DFT results

metal-insulator-metal structure with W(110) electrodes and an amorphous Al2O3 dielectric, W atom (bonded to 2 O at 2.08 to 2.33 Å and 6 W at 2.68 to 3.22 Å; in the electrode's outer plane) in a stack
functional: PBEsol ΔSCF on r2SCAN geometries
remark: atoms' shifts narrowly missed their lab check; one small model of the interface; the stack has a lower, rebuilt form
W 4f7/2 BE (vs. EF, calibrated to one measured line): 31.50 eV
shift in W 4f binding energy from its average over the electrode's interior tungsten atoms: 0.35 eV
initial-state contribution to the W 4f core-level shift relative to the mean line inside the electrode: 0.52 eV
final-state (screening) contribution to the W 4f binding-energy shift, referenced to the electrode-interior average: -0.17 eV

pristine tungsten (110) substrate, surface W atom (bonded to H and 10 W; level with the adsorbate-free surface's top heavy atom) beside intact adsorbed ZnEt2, coverage 0.88 per nm²
functional: r2SCAN ΔSCF on r2SCAN+rVV10 geometries
remark: its lab check passed, but had no case like this; at best metastable, as a reacted form is lower
W 4f7/2 binding energy (referenced to the Fermi level, calibrated to one measured line): 31.18 eV
W 4f7/2 binding energy shift relative to the substrate peak: -0.21 eV
ΔBE_initial(W 4f7/2) vs. substrate peak: -0.07 eV
W 4f7/2 XPS shift due to final-state effects, measured from the substrate's own peak: -0.14 eV